Computed values

r2SCAN + spin-orbit coupling gives AgAlHg2Se4 (space group I-42m, tetragonal) (remark: The undoped crystal's own electrons and holes change the coefficient by 10 μV/K or more up to 10¹⁹ per cm³ at 600 K and up to 10²⁰ at 900 K, and the second set's often at heavier doping and lower temperature too. Those values, of which some even have their sign reversed, hang on the gap, and on giving electrons and holes the same relaxation time. r2SCAN usually makes a gap too narrow. HSE06 gives these bands a gap of 0.93 eV) an undoped conductivity σ along lattice vector a divided by scattering time τ at room temperature of 0.00080 ×10¹⁸ per Ω m s, an undoped conductivity σ along lattice vector a divided by scattering time τ at 600 K of 0.12 ×10¹⁸ per Ω m s, an undoped conductivity σ along lattice vector a divided by scattering time τ at 900 K of 0.77 ×10¹⁸ per Ω m s, a ratio of c-axis electrical conductivity to relaxation time at room temperature without doping of 0.00079 ×10¹⁸ per Ω m s, a ratio of c-axis electrical conductivity to relaxation time at 600 K without doping of 0.12 ×10¹⁸ per Ω m s and a ratio of c-axis electrical conductivity to relaxation time at 900 K without doping of 0.74 ×10¹⁸ per Ω m s.

r2SCAN gives InLa5S8 (space group I-4, tetragonal) (at a temperature of 300 K) a phonon frequency below which 50% of the heat is carried of 34 cm⁻¹ and a phonon frequency below which 90% of the heat is carried of 106 cm⁻¹.